First-principles data

At the r2SCAN level, antipolar o-ZrO<sub>2</sub> (Pbca) (in-plane lattice fixed to the polar phase's (011) plane at -2% biaxial strain, most stable orientation of this phase) (remark: not checked against measurements) shows a computed energy band gap of 4.36 eV.